Calculated properties

At the PBE level, hexagonal Fe₃Ga₂SiZr₃ in P6̄2m shows a net magnetic moment μ of 0.0 μB per atom. At the r2SCAN+D4 level, orthorhombic Cl₃Zr in Pmmn shows a net magnetic moment μ of 0.0 μB per atom. According to r2SCAN, tetragonal Ag₂Si₂Sr in I4/mmm has a net magnetic moment μ of 0.0 μB per atom. According to r2SCAN, tetragonal O₂Pd in P4₂/mnm (remark: the magnetic order is undecided) has a net magnetic moment μ of 0.0 μB per atom. According to r2SCAN+rVV10, orthorhombic AuBiLi₂ in Cmcm has a net magnetic moment μ of 0.0 μB per atom. At the r2SCAN level, Y2CoCH2 in Immm shows a net magnetic moment μ of 0.0 μB per atom. According to r2SCAN, NpPuAs3Te in P21/m (remark: the magnetic order is undecided) has a net magnetic moment μ of 0.8 μB per atom. At the r2SCAN level, orthorhombic K₅P₂STl in Imm2 shows a net magnetic moment μ of 0.0 μB per atom. According to r2SCAN+U, cubic Br₆Cs₂NaW in Fm3̄m has a net magnetic moment μ of 0.0 μB per atom. According to r2SCAN, hexagonal B₅W in P6̄m2 has a net magnetic moment μ of 0.0 μB per atom. According to r2SCAN+rVV10, K2LiLuCl6 in Fm-3m has a net magnetic moment μ of 0.0 μB per atom. According to r2SCAN+U+rVV10, monoclinic LiMnO₂ in P2₁/m has a net magnetic moment μ of 0.0 μB per atom. At the r2SCAN level, KLa2CuS6 in C2/c shows a net magnetic moment μ of 0.0 μB per atom. According to r2SCAN, rhombohedral Hf₂P₅Pa₂Th in R3̄m has a net magnetic moment μ of 0.0 μB per atom. At the PBE level, orthorhombic Cs₂Li₂Te₄Ti in Ibam shows a net magnetic moment μ of 0.0 μB per atom. According to r2SCAN+rVV10, Cu2S in Fm-3m has a net magnetic moment μ of 0.0 μB per atom. According to r2SCAN, Pd2ScO4 in I41/a has a net magnetic moment μ of 0.0 μB per atom. At the PBE level, tetragonal Cl₅CsSn₂ in I4/mcm shows a net magnetic moment μ of 0.0 μB per atom. At the r2SCAN+rVV10 level, trigonal Cl₆Cs₂CuIn in P3̄m1 shows a net magnetic moment μ of 0.0 μB per atom. At the r2SCAN+D4 level, ε-Bi2O3 in Pccn shows a net magnetic moment μ of 0.0 μB per atom. At the r2SCAN level, tetragonal CoMnSi₂Th in I4/mmm shows a net magnetic moment μ of 0.2 μB per atom. At the r2SCAN level, GdTiO3Cl in C2/m (remark: the magnetic order is undecided) shows a net magnetic moment μ of 0.0 μB per atom. According to r2SCAN, rhombohedral NiPd in R3̄m has a net magnetic moment μ of 0.6 μB per atom. According to HSE06, MgBe2(PO4)2 in P-4 has a net magnetic moment μ of 0.0 μB per atom.